[DFT (r2SCAN)] Cl substituting for Al at the Σ5 (210)[001] symmetric tilt grain boundary in CsCl-type RuAl, one solute atom per 1.19 nm² (remark: not checked against measurements): segregation energy from a substitutional site in bulk RuAl (negative if bound) (most stable site) = -1.14 eV